{"compound": "the gas-phase insertion In(CH3)3 + SiF2 → In(SiF2CH3)(CH3)2", "method": "ωB97X-D3(BJ)", "d(In-C) for the reacting bond of reactant 1 [Å]": 2.15, "In-C Mayer BO (reacting bond, reactant 1)": 1.03, "first reactant's Hirshfeld charge on indium [e]": 0.60}
{"compound": "organosilicate glass (SiCOH) with one methyl group to each Si (modelled as Si22C22O33H66)", "system": "reaction Si-CH3 + HF → Si-F + CH4 of one molecule with one Si-CH3 bond, at one 1.84 Å bond picked as typical, with the attacked Si bonded to 3 O and 1 C, and the leaving C to 3 H and 1 Si at angles of 110°, 111° and 112° to the bond", "method": "rev-vdW-DF2 on r2SCAN+rVV10 geometries", "remark": "not checked against measurements; the glass is a bond-switching model", "relative energy ΔE of the reactant complex (free gas + empty glass = 0) [eV]": -0.47}
{"compound": "bare Ru(0001) surface", "system": "reaction SiH2(NEt2)2 → SiH(NEt2)2* + H* (SiH2(NEt2)2 = bis(diethylamino)silane), surface cell area 1.57 nm²", "method": "optB88-vdW//r2SCAN+rVV10", "remark": "not checked against measurements", "ΔE, separated reactants → adsorbed products [eV]": -3.69}
{"compound": "Si3N4(0001) (β phase, NH2: 6.0 nm⁻², NH: 6.0 nm⁻²)", "system": "C atom (in C7H13N2Zr; bonded to H, 2 C and Zr; one of 5 alike) of the adsorbed product of the step N-Zr(C5H5)(NMe2)2* + NH3 → N-Zr(C5H5)(NH2)(NMe2)* + HNMe2 (earlier: ZrCp(NMe2)3 binds at N-H and loses NMe2 as HNMe2), 0.67 nm⁻² coverage", "method": "r2SCAN ΔSCF on r2SCAN+rVV10 geometries", "remark": "its lab check passed, but had no case like this; the product may have lower forms", "C 1s core-level binding energy (CLBE, from the surface's pre-adsorption vacuum level, aligned to one measured peak) [eV]": 288.89}
{"compound": "amorphous Ga-Zn oxide (Ga:Zn = 1:5)", "system": "Zn atom (with a share of the trapped electrons; neighbours O at 1.91, 2.05 and 2.37 Å; nearest metal Zn at 2.50 Å; 2.4 Å from the defect) at interstitial H (charge -1; as a hydroxyl; nearest metals Zn at 2.3 Å, Zn at 2.4 Å, Ga at 2.5 Å, Zn at 2.5 Å and Zn at 2.6 Å)", "method": "r²SCAN", "remark": "a learned potential made the glass; it may ionize in a larger cell; metals trap two of the electrons, and in HSE06 such forms are almost never as stable as charge +1; includes a lasting rearrangement of the glass", "change in s-orbital occupation in the atomic sphere relative to the same atom in the defect-free structure": 0.09}
{"compound": "amorphous In-Ga-Zn oxide (In:Ga:Zn = 1:3:2)", "system": "O atom (bonded to 3 Ga; 3.86 Å from the defect) at interstitial H (charge -1; as H on metal; nearest metals In at 1.8 Å, Zn at 2.2 Å, Zn at 2.9 Å, Zn at 2.9 Å and Ga at 3.1 Å)", "method": "r²SCAN", "remark": "not checked against measurements; a learned potential made the glass; usually not the lowest form at this charge; includes a lasting rearrangement of the glass; without the cell's charged background, about 0.2 eV higher per unit of positive charge; with the core hole its sign may differ", "initial-state oxygen 1s core-electron binding energy minus its mean value in the film without defects [eV]": 0.18, "initial-state contribution to the O 1s binding energy shift, referenced to the same atom with no defect present [eV]": -0.15}
{"compound": "silicon carbide", "space_group": "P63mc", "system": "interstitial Li at the (3,1) single Shockley stacking fault on the (0001) plane, 4H polytype, Zhdanov notation read toward the Si face, charge state +1, relative to its most stable bulk site on the lower-energy side of the polar fault", "method": "PBEsol on rescaled r2SCAN geometries (VASP)", "remark": "not checked against measurements; uncertain by about 0.005 eV from the potential step across the fault", "site energy at 2.2 Å from the fault center toward the anion face, next to 4 C [eV]": 0.013}
{"compound": "V_N + F near the Si3N4/Si(001) interface", "system": "at a depth of 0.1 Å in the Si from interface 1", "method": "HSE06", "remark": "one site in one model; this method missed its lab check", "one third of the trace of the 29Si hyperfine tensor A, atom with the most spin, charge state +1 [MHz]": -121.7}
{"compound": "gas-phase reaction Te(OtBu)2 + H2O → Te(OH)(OtBu) + tBuOH", "method": "ωB97M-V", "imaginary frequency of the transition state (absolute value) [1/cm]": 325, "dTS(O-H), breaking bond [Å]": 1.403, "dTS(Te-O), breaking bond [Å]": 2.152, "O-H distance of the forming bond at the TS [Å]": 1.071, "Te-O distance of the forming bond at the TS [Å]": 2.264}
{"compound": "wurtzite aluminum nitride", "space_group": "P63mc", "system": "C interstitial, total spin moment of 1 μB in the +1 charge state and 2 μB in the 0 charge state", "method": "r²SCAN", "remark": "the spin is unsure; such barriers missed their lab check, and real ones can be far lower", "classical electron capture barrier at charge +1 from the configuration coordinate diagram [eV]": 1.58, "Marcus activation energy for electron capture by the defect in charge state +1 [eV]": 0.68, "Marcus barrier for hole capture in charge state 0 [eV]": 0.35}
{"compound": "CH3CH(CH3)O adsorbed on N/Ti-terminated TiN(100)", "system": "supercell area of 1.07 nm²", "method": "r2SCAN+rVV10//rev-vdW-DF2", "remark": "not checked against measurements", "Ē_f per adsorbate (θ = 0.9 nm⁻², zero of energy: CH4(g), H2O(g), H2(g)) [eV]": 0.87, "Ē_f per adsorbate (θ = 3.7 nm⁻², zero of energy: CH4(g), H2O(g), H2(g)) [eV]": 0.72, "Ē_f per adsorbate (θ = 4.7 nm⁻², zero of energy: CH4(g), H2O(g), H2(g)) [eV]": 0.80, "Ē_f per adsorbate (θ = 5.6 nm⁻², zero of energy: CH4(g), H2O(g), H2(g)) [eV]": 0.94, "Ē_f per adsorbate (θ = 6.5 nm⁻², zero of energy: CH4(g), H2O(g), H2(g)) [eV]": 1.28}
{"compound": "cubic rocksalt (B1) GaN with magnesium and hafnium substituting 25% and 25% of the cations, respectively", "system": "zero external stress, random alloy modelled by one Ga24Mg12Hf12N48 SQS", "method": "HSE06 on r2SCAN+rVV10 geometries", "remark": "not checked against measurements", "valence band edge relative to the wurtzite VBM, with levels aligned at the anions [eV]": -0.14, "conduction band minimum relative to that of the wurtzite phase, anion-aligned [eV]": 0.00}
{"compound": "polar orthorhombic (Pca21) ZrO2 with Sr on 3.12% of the cation sites and compensating vacancies on 1.56% of the O sites", "system": "(111) film at +1% biaxial strain, one quasi-random Zr31SrO63 cell, uniform polarization reversal with the polar and spacer layers swapping roles", "method": "LDA", "remark": "not checked against measurements", "polarization switching barrier [meV per formula unit]": 37.2, "total energy change on polarization reversal with the dopant configuration frozen [meV per formula unit]": 17.7, "half the switched polarization along c [μC/cm²]": 49.6}
{"compound": "otherwise H-covered Si(110)", "system": "band of the Si-H stretch of SiH2 bonded to two Si (2 modes per cell) at the reacting site after the step Si2H6(g) → Si2H5* + H* (at two bonded surface atoms (bare Si and bare Si)), 1.3 nm² cell", "method": "r2SCAN+rVV10", "remark": "the product may have lower forms", "average interatomic distance in the bonds that stretch [Å]": 1.492, "interatomic force constant along the bond axis, from the Cartesian Hessian [eV/Å²]": 16.0}
{"compound": "clean (110)-oriented NiAl surface", "system": "Zr atom (bonded to 4 N, and to Ni of the surface) of intact adsorbed Zr(NMe2)4, 1.08 nm⁻² coverage", "method": "r2SCAN on r2SCAN+rVV10 geometries", "Q_Bader of Zr (ground state) [e]": 2.24, "final-state Bader charge of Zr, including the core-hole charge [e]": 1.93, "number of electrons gained by the adsorbate on core-hole formation from Bader analysis, which overestimates the charge transfer": 1.01}
{"compound": "zinc-blende boron arsenide", "system": "Sn on the B site", "method": "r2SCAN with HSE06 band edges", "remark": "a further charge may be stable; this method missed its lab check", "most positive stable charge state [e]": 1, "q_min (lowest stable charge state) [e]": 0.00}
{"compound": "c-indium oxide", "system": "N on the O site, uncharged, spin moment 1 μB per defect, 1e20 defects per cm³", "method": "PBEsol (partly with r2SCAN force constants) + T-matrix and Boltzmann transport", "remark": "the same calculation in r2SCAN missed its lab check; leaves out scattering by the defect's spin or reorientation", "κ_lat at 300 K with the defects modeled as pure mass disorder [W/(m K)]": 12.8, "phonon thermal conductivity at 300 K with defect-induced force-constant changes but no mass difference [W/(m K)]": 11.8}
{"compound": "+2 charge state of a peroxide created by self-trapping of holes in a-In-Zn-O (In-to-Zn ratio of 1 to 2)", "system": "on atoms within a few Å of an O site at the top of the valence band, originally bonded to Zn at 1.89 Å, Zn at 2.00 Å, In at 2.17 Å, In at 2.51 Å", "method": "HISS", "remark": "a learned potential made the glass; not checked against measurements, and a related check on crystals missed; a single hole may be bound too weakly; one site in one model; includes a lasting rearrangement of the glass", "effective U of the defect [eV]": -0.60}
{"compound": "the reaction HCO* → CO* + H* on Si-terminated tetragonal MoSi2(112)", "method": "rev-vdW-DF2", "remark": "this method missed its lab check", "intrinsic activation energy of the surface step, from the adsorbed reactant [eV]": 1.14}
{"compound": "pristine Cu(111)", "system": "C atom (bonded to 3 H and C) of intact adsorbed EtSH, 1.14 nm⁻² coverage", "method": "PBEsol ΔSCF on r2SCAN+rVV10 geometries", "remark": "not checked against measurements; the hole is probably overscreened in this small cell", "core-level C 1s binding-energy shift (relative to C bonded to 3 H and C in gaseous EtSH, after adding the adsorbate-free surface's work function) [eV]": -0.97}
{"compound": "gas-phase dissociation Mo(CO)5(PMe3) → Mo(CO)4(PMe3) + CO", "method": "ωB97M-V//ωB97X-D3(BJ)", "remark": "not checked against measurements", "energy required to break the bond at T = 0 K [eV]": 1.63}
{"compound": "the gas-phase dissociative electron attachment e⁻ + C2HF5 → CHF2CF2⁻ + F", "system": "parent molecule: pentafluoroethane", "method": "r2SCAN-D4//ωB97X-D3(BJ)", "remark": "not checked against measurements", "thermodynamic energy threshold E_thr at 0 K [eV]": 3.85}
{"compound": "gaseous CuCp(PH3)⁺", "system": "doublet, cation of: (cyclopentadienyl)(phosphine)copper", "method": "ωB97X-D3(BJ)", "zero-point energy [eV]": 2.948}
{"compound": "Co", "space_group": "P63/mmc", "system": "cleavage through a sheet of P on Co sites in the (0001) plane, 4.78 P per nm² or 1 per 4 primitive cells of the plane, neutral cell, cut between atomic planes 1.98 Å apart", "method": "RPBE on rescaled PBEsol geometries", "remark": "the same calculation in PBEsol missed its lab check", "change in relaxed ideal work of fracture per P atom (energy at the new surface minus that in the bulk, negative if embrittling) [eV]": -0.99, "change in relaxed work of separation ΔW_sep/W_sep,0 relative to the pure crystal [%]": -19.0}
{"compound": "aqueous-phase scission of the germanium–oxygen bond in GeCl2(OH)-OGeH3 (a molecular model for GeO2) by HCl", "system": "3 additional explicit water molecules, 1 M preassociated etchant, associative pathway", "method": "LC-ωPBE-D3(BJ)/SMD//B3LYP-D4", "remark": "this method missed its lab check; the change with temperature is unreliable", "log10 of the Eyring rate constant per bond (s⁻¹) at 80 °C and 1 M preassociated etchant": 5.0}
{"compound": "Hf(C6H4O2)(OH)3(H2O)⁻ (aq)", "system": "distorted octahedral, singlet, ligand bound by 2 phenolic O; ligand, in any protonation state: catecholate", "method": "ωB97M-V/SMD//B3LYP-D4 with no outer waters", "E_HOMO [eV]": -7.434, "ε_LUMO (orbital may be diffuse) [eV]": 0.770, "solvation free energy (continuum model) [kJ mol⁻¹]": -310.9, "electric dipole moment μ (centre-of-mass origin) [D]": 7.99}
{"compound": "GaN(0001), with OH on three in four of the top Ga atoms and H2O on the rest, after replacing 2.9 OH per nm² by Br", "system": "removal of one surface atom as GaBr3(g), 1.05 nm² cell", "method": "RPBE//r2SCAN+rVV10", "remark": "not checked against measurements; a rebuilt layer, which a real surface needn't reach; an upper bound; the polar slab has an unscreened field; the starting surface has a lower form", "E_removal (easiest site found, any ligands from the surface) [eV]": 3.08}
{"compound": "a-InGaZnO (In:Ga:Zn = 1:2:1) with one O atom replaced by Cl", "system": "O site, host distances d(O–Ga) = 1.95, 1.98 Å, d(O–Zn) = 2.03 Å, d(O–In) = 2.16 Å, EF = E_CBM, μ = ½E(Cl2) and ½E(O2)", "method": "HISS", "remark": "a learned potential made the glass; not checked against measurements; one site in one model", "formation energy at charge +1 [eV]": 1.97, "formation energy at charge -1 [eV]": 2.55}
{"compound": "indium gallium zinc oxide", "space_group": "R3m", "system": "Sc on the In site, chemical potentials referenced to the elemental phases", "method": "rev-vdW-DF2 with HSE06 band edges", "remark": "not checked against measurements", "defect formation energy E^f for a mid-gap Fermi level [eV]": -4.76, "favoured charge state with the Fermi energy at the middle of the band gap [e]": 0.00}
{"compound": "tantalum nitride", "space_group": "P-6m2", "system": "freestanding 0.87-nm-diameter nanowire oriented along the [0001] direction, modeled as a periodic Ta8N8 cell of 16 atoms", "method": "PBEsol on rescaled r2SCAN geometries", "remark": "not checked against measurements", "energy ΔE above the bulk crystalline phase (T = 0 K) [eV per atom]": 0.903, "excess energy per unit nominal surface area at 0 K [J/m²]": 2.96}
{"compound": "monoclinic ZrO2", "space_group": "P21/c", "system": "C on Zr's site", "method": "r2SCAN with HSE06 band edges", "remark": "a charge may not be stable; the host's gap may be too narrow", "ε(2-/-) − Ev [eV]": 4.51, "Ec − ε(2-/-) [eV]": 0.69}
{"compound": "Gd/Ta co-substituted Pca2₁ ZrO2 (Gd on 12.5% of cation sites, Ta on 12.5% of cation sites)", "system": "zero external stress, random alloy modelled by one Zr24Gd4Ta4O64 SQS", "method": "r2SCAN+rVV10", "ECN(Gd)": 6.7, "average bond length of Gd [Å]": 2.290, "ECN(Zr)": 6.7, "average bond length of Zr [Å]": 2.148, "ECN(Ta)": 6.3, "average bond length of Ta [Å]": 2.035}